Calculated properties

HoRuB2 (Pnma, orthorhombic) / isotropic Eliashberg theory in r²SCAN / superconducting temperature by isotropic Eliashberg theory in r2SCAN 21.7 K
ScTi4ZnB4N (Pmmm, orthorhombic) / isotropic Eliashberg theory in r²SCAN / superconducting temperature by isotropic Eliashberg theory in r2SCAN 0.0 K
TiV2C3 (C2/m, monoclinic) / isotropic Eliashberg theory in r²SCAN / superconducting temperature by isotropic Eliashberg theory in r2SCAN 9.2 K
Mo3CH2 (Immm, orthorhombic) / isotropic Eliashberg theory in r²SCAN / superconducting temperature by isotropic Eliashberg theory in r2SCAN 7.8 K